Computed values

* hexagonal RaO (11-20) (P6_3/mmc, #194), 3.9 Å thick: r²SCAN ionization potential 2.17 eV
* tetragonal MnAlSi (110) (I4mm, #107), 4.2 Å thick: optPBE-vdW largest spin moment on one atom 1.973 μB
* orthorhombic Ta2Nb3VGe4 (Amm2, #38): PET-OMAD-S (machine-learned potential) volume 15.9 Å³/atom
* CsP2H3O6 (P-1), Sb substituting for P (site 2 of 2), 1 in 4: GGA-PBEsol lattice constant a 7.588 Å, lattice constant b 7.770 Å, lattice constant c 8.100 Å, mean distance from the doped site to its 3 nearest neighbours 1.920 Å, change in volume per atom 6.870 %
* monoclinic Hf3Zr3S2Se10 (Cm, #8): r2SCAN+D3(BJ) formation energy -1.62 eV/atom
* perovskite CsCaH3, Li_i^× defect, 40-site supercell, all Δμ = 0 relative to the elemental phases: AM05 (remark: doubtful: it includes the strain energy of another functional's geometry) formation energy 1.09 eV
* tetragonal Ca5Mg4Y (110) (P4/mmm, #123), 5.5 Å thick: r²SCAN surface energy 0.55 J/m2
* orthorhombic BiNO4 (Aem2, #39), Va_O^× defect (site 1 of 3), 48-atom host supercell: TASK theoretical widest gap near the Fermi level 2.221 eV, theoretical gap between filled and empty levels 2.221 eV
* monoclinic Zr2TiN2 (010) (C2/m, #12), 4.6 Å thick: GGA-PBEsol work function 3.12 eV
* orthorhombic NaO (110) (Cmce, #64), 6.4 Å thick: r²SCAN surface energy 0.64 J/m2
* rhombohedral KTe3O6F (R-3, #148), Va_F^× defect, 44-atom host supercell: GGA-PBEsol (remark: doubtful: the moment doesn't fit the electron count, so bands are partly filled on this k-mesh) net spin moment of the cell 0.556 μB, largest spin moment on one atom 0.019 μB
* cubic CoNi7 (Fm-3m, #225), Cu_Ni defect (next to 12 Ni), site fraction 1/28: GGA-PBEsol density of states within about 0.4 eV of the Fermi level 1.366 states/eV per atom, spin polarisation near the Fermi level -71.84 %, net spin moment of the cell 24.2 μB, largest spin moment on one atom 1.787 μB